Calculations on the etch step (*O)3Si(CH3) + HF(g) + H2O(g) → (*O)2SiF(CH3) + *OH + H2O(g) (HF breaking the Si-O back bond, with H2O as the proton's relay) on α-cristobalite SiO2(101) surface with 4.9 single silanols/nm² (A_cell = 1.63 nm²) with r2SCAN+rVV10 (remark: not checked against measurements; a better way to the gas may need less) yield a desorption energy of the gaseous product of 0.41 eV.